Computed values

| Formula | Symmetry | System | Functional | Remark | E_vac − E_CBM [eV] |
|---|---|---|---|---|---|
| LiO | P-6m2 | (11-20) surface, 4.7 Å film | HSE12 | - | 1.21 |
| orthorhombic CdHg2STe2 | Imm2, orthorhombic | (100) surface, 6.7 Å thick layer | rev-vdW-DF2 | - | 4.55 |
| CaSb2F12 | - | atomically thin sheet | SOGGA | - | 5.53 |
| Mg3Sn5O8 | Cmm2 | sheet, 1 layer | rev-vdW-DF2 | doubtful | 3.08 |